Computed values

Q: What does r²SCAN+rVV10 give for the reaction Cl* + H* → HCl(g) (recombinative desorption) at the two atoms of one dimer (Si-Cl and Si-H) on otherwise clean Si(001)-2×1, with one As atom just under the site (2.36 nm² cell)?
A: The zero-point energy correction to the reaction energy to the separated products is -0.09 eV.

Task: estimate the rev-vdW-DF2//r²SCAN+rVV10 result for the reaction C3H10NSi* + H2 → C3H11NSi + H* at a full inhibitor layer of hexamethyldisilazane (bound by SiMe3(NHSiMe3) → SiC3H10N* + SiC3H9*; 1.3 per nm²) on Mo(110) (clean surface) (1.54 nm² of surface per supercell) (remark: r2SCAN+rVV10 missed its lab check on layers' densities and losses; a barrierless path may exist; a higher saddle may lie on the way).
Answer: apparent activation energy relative to the separated reactants 0.30 eV and largest barrier from a minimum on the path itself 1.80 eV